Computed values

Compound & Symmetry & System & lab value & Method & Remark & Result \\
\hline
bare ruthenium(0001) & - & reaction Hf(NMe2)4 → C8H23HfN4* + H* (by C-H scission; Hf(NMe2)4 = tetrakis(dimethylamido)hafnium), 1.01 nm² supercell, gas pressure 10 Pa & - & transition-state theory on optB88-vdW//r²SCAN+rVV10 & r2SCAN+rVV10 missed its lab check on sticking probabilities; crowded by its periodic images & Arrhenius activation energy of the reaction from the adsorbed state (250 °C) 0.38 eV; log10 of the rate constant of the reaction from the adsorbed state in s⁻¹ (250 °C) 9.5; log10 of the reverse rate constant in s⁻¹ (250 °C) 5.0; log10 of the reaction probability per collision (250 °C) 0.0 \\
freestanding (112)-oriented tetragonal Hf$_{0.5}$Zr$_{0.5}$O$_{2}$ (P42/nmc) thin film with a thickness of 3 cation layers & - & uncapped and unpassivated, fixed symmetry, Hf and Zr on alternating atomic planes, hkl referred to a 3.6 × 3.6 × 5.2 Å cell & - & r²SCAN+rVV10 & not checked against measurements; keeps its phase only while its symmetry is held & mean cation Bader charge in cation layer 1 (counted from the surface, mean of both faces) 2.59 e; mean cation Bader charge in cation layer 2 (counted from the surface, mean of both faces) 2.61 e \\
indium gallium zinc oxide & P2/m & Al dopant on a Ga site neighboring a Zn-site vacancy, Ga and Zn ordered in rows, charge -1, spin 1/2, about C1 symmetry, nucleus: Al with 5 O at 1.81 to 1.99 Å, part of the defect, 3.98 Å from the atom with the most spin & - & HSE06 & this charge is never the stable one; the isotropic part lacks core polarization & principal ²⁷Al hyperfine value (smallest in size) 0.33 MHz; principal ²⁷Al hyperfine value (middle in size) -0.44 MHz; principal ²⁷Al hyperfine value (largest in size) -0.52 MHz \\
amorphous Si3N4 with 4.3 NH2 and 4.3 NH per nm² & - & reaction [C5H7O2]* + HfCpCl3 → Cl* + [C5H7O2]Hf(C5H5)Cl2 (HfCpCl3 = trichloro(cyclopentadienyl)hafnium) at a full inhibitor layer of acetylacetone (enol) (bound by Hacac + NH2* → C5H7O2* + NH3; 3.4 per nm²), 1.16 nm² cell, gas at 10 Pa & - & transition-state theory on optB88-vdW//r²SCAN+rVV10 & not checked against measurements; from a constrained structure, not a true saddle; its edge-sharing tetrahedra may be unusually reactive; one patch of a glass that a learned potential made; the final products' energy is unknown; the slab has a lower form; with estimated vibrations & log10 of the net rate per site in s⁻¹, ignoring competing reactions (150 °C) -41.9; log10 of the net rate per site in s⁻¹, ignoring competing reactions (250 °C) -34.6; log10 of the net rate per site in s⁻¹, ignoring competing reactions (350 °C) -29.7 \\
a free-standing (111) film of 5 cation layers cut from polar orthorhombic (Pca21) HfO2 & - & polar axis c, at +1.5% biaxial strain, with 1 × (OH⁻ added on the positive face and H⁺ added on the negative face) per 46 Å² cell & - & LDA on r²SCAN+rVV10 geometries & not checked against measurements; sensitive to the arrangement of H & vacuum level at the polarization's positive face minus that at its negative face 0.54 eV \\
wurtzite AlN & P63mc & Au on Al's site, in its lowest form at each charge & - & r²SCAN & not checked against measurements & relaxation volume (charge 0) 9.3 Å³; slope of the formation energy with tensile biaxial strain in the (001) plane (charge 0) -197 meV/%; slope of the formation energy with tensile strain under uniaxial stress along [100] (charge 0, minimum over orientations) -117 meV/%; slope of the formation energy with tensile strain under uniaxial stress along [100] (charge 0, maximum over orientations) -47 meV/% \\
vanadium disilicide & P6$_{2}$22 & - & formation enthalpy = -30 kcal/mol (298 K) & RPBE on rescaled r²SCAN geometries & - & formation energy -0.45 eV/atom \\
methylated a-SiO$_{2}$ slab modeling SiOCH, bearing 2.8 Si-CH$_{3}$ groups and 1.4 OH groups per nm² & - & reaction O-H* + Mo(NtBu)2(NMe2)2 → O-Mo(NtBu)(NHtBu)(NMe2)2* (Mo(NtBu)2(NMe2)2 = bis(tert-butylimido)bis(dimethylamido)molybdenum), 1.45 nm² supercell, gas pressure 10 Pa & - & transition-state theory on optB88-vdW//r²SCAN+rVV10 & r2SCAN+rVV10 missed its lab check on sticking probabilities; one patch of a glass that a learned potential made; the slab may have a lower form; with estimated vibrations & log10 of the rate constant of the reaction from the adsorbed state in s⁻¹ (250 °C) 8.9 \\
Zr-doped SrTiO$_{3}$ perovskite (1 Zr replacing Ti per 4 f.u.) & - & epitaxial (001) film, 0% in-plane biaxial strain, P1 symmetry & - & r²SCAN+rVV10 & not checked against measurements; for one orientation of the dopants & largest displacement of O from its ideal site 0.37 Å \\
bare Mo(110) & - & reaction SiMe2(nBu)(NMe2) → SiMe2(nBu)* + NMe2* (SiMe2(nBu)(NMe2) = butyl(dimethylamino)dimethylsilane), 1.12 nm² cell & - & r²SCAN+rVV10 & this method missed its lab check on barriers; crowded by its periodic images & activation barrier (from the adsorbed state) 0.50 eV; transition-state energy (relative to the separated reactants) -1.16 eV \\
CH2NH2 adsorbed on Si-terminated TaSi2(10-12) & - & - & - & rev-vdW-DF2 & this method missed its lab check & formation energy (against CH4(g), NH3(g) and H2(g)) 0.06 eV \\
bare (100)-oriented silicon surface with asymmetric dimers in a primitive (2×2) pattern & - & C atom (in C4F6, which has no bond to the surface; bonded to F and 2 C; one of 2 alike) of reacted octafluorocyclobutane (split into C4F6 (with no bond to the surface) and 2 × F (on Si)), surface coverage 0.85 nm⁻² & - & PBEsol ΔSCF on r²SCAN+rVV10 geometries & not checked against measurements; other products may be lower; less sure, as electrons probably drifted into a level that the hole pulls down & core-level C 1s binding-energy shift (relative to C bonded to 2 F and 2 C in gaseous C4F8) -3.55 eV \\
a shorted capacitor of polar (Pca21) HfO2 (001) between Ti(0001) electrodes & - & 8 cation planes thick, hcp Ti strained to fit the film, abrupt single-domain model, polarization counted from cubic fluorite & - & PBEsol with a finer k-mesh on r²SCAN+rVV10 geometries & the same calculation in HSE06 missed its lab check & electron barrier (interface that the polarization points away from) 0.97 eV; electron barrier (interface that the polarization points toward) 0.71 eV; hole barrier (interface that the polarization points away from) 3.40 eV; hole barrier (interface that the polarization points toward) 3.66 eV \\
pristine CoSi$_{2}$(111) terminated by a complete Si–Co–Si triple layer & - & surface Si atom (bonded to 4 Co and 2 Si, and to O of the adsorbate; 1.3 Å below the adsorbate-free surface's top heavy atom; one of 2 alike) beside reacted O2 (split into 2 × O (on Si)), surface coverage 0.91 nm⁻² & - & PBEsol ΔSCF on r²SCAN+rVV10 geometries & its lab check passed, but had no case like this; other products may be lower & core-level Si 2p3/2 binding energy (from the Fermi level, calibrated to one measured line) 100.20 eV; core-level Si 2p3/2 binding-energy shift (relative to the substrate's own line) 0.63 eV \\
H-terminated Si$_{0.5}$Ge$_{0.5}$(100)-(2×1) (one H per dimer atom) & - & Cl atom (bonded to Ge of the surface) of reacted Cl2 (split into Cl (on Ge) and Cl (on Si)), surface coverage 0.82 nm⁻² & - & PBEsol ΔSCF on r²SCAN+rVV10 geometries & one random arrangement of the alloy; other products may be lower & core-level Cl 2p3/2 binding energy (from the vacuum level of the adsorbate-free surface, calibrated to one measured line) 203.27 eV \\
gaseous NbF3 & - & name: niobium trifluoride & - & ωB97M-V//ωB97X-D3(BJ) & a ground state's spin is unsure & ground-state spin multiplicity 3 \\
CCHCHCCHCHC* + O* -> CCHCHCCHCC* + OH* on Rh (211) & - & - & - & rev-vdW-DF2 & not checked against measurements & reaction energy (each species adsorbed separately) 0.53 eV \\
gas-phase reaction Hf(CH3)2Cp2 + Si(OH)2(OSiH3)2 → Hf(OSi(OH)(OSiH3)2)(CH3)2Cp + CpH & - & second reactant: a molecular model of a geminal silanol; surface modeled: silica & - & PBE0-D3(BJ)//ωB97X-D3(BJ) & not checked against measurements & reaction enthalpy at 298 K -12.9 kJ/mol \\
SiH$_{2}$I$_{2}$/Ir(111), clean surface & - & coverage 0.98 per nm², reacted: split into SiH (on Ir), H (on Ir) and 2 × I (on Ir), 1 Si-H and 2 I-Si bonds opened & - & r²SCAN+rVV10 & this method missed its lab check; other products may be lower & reactive adsorption energy from the gas (negative if exothermic) -5.22 eV \\